| formula | method | remark | result |
|---|---|---|---|
| step in which adsorbed CH₃C(CH₃)O and adsorbed O react to give adsorbed CH₃C(CH₂)O and adsorbed OH on Ru(0001) | rev-vdW-DF2 | the barrier may be too low, as DFT didn't follow the whole path | breaking C-H bond distance at the TS 1.47 Å; dTS(H-O), forming bond 1.18 Å; ν_imag of the transition state (magnitude, slab frozen) 1003 1/cm; net Bader charge of the adsorbate at the transition state -0.98 e; ZPE correction to the forward barrier -0.10 eV |
| dissociation of adsorbed Ir(CH₂CHCH₂)₃ into adsorbed Ir(CH₂CHCH₂)₂(CH₂CCH₂) and H on Ir(111) | rev-vdW-DF2 | - | breaking C-H bond distance at the TS 1.83 Å; ν_imag of the transition state (magnitude, slab frozen) 91 1/cm; net Bader charge of the adsorbate at the transition state 0.16 e; ZPE correction to the forward barrier -0.12 eV |